DFT results

Task: estimate the HSE06 on r2SCAN geometries result for a Ga atom (bonded to 4 O; 3.04 Å from the defect) at an O vacancy (charge +2; the missing O was bonded to 1 In, 1 Ga and 1 Zn; nearest metals Zn at 2.2 Å, Ga at 3.0 Å, Zn at 3.4 Å, In at 3.4 Å and Zn at 3.4 Å) in low-density amorphous InGaZnO4 (5.24 g/cm³) (remark: such values missed their lab check; a learned potential made the glass; the structure isn't a minimum in HSE06; includes a lasting rearrangement of the glass).
Answer: ⁷¹Ga C_Q 24.5 MHz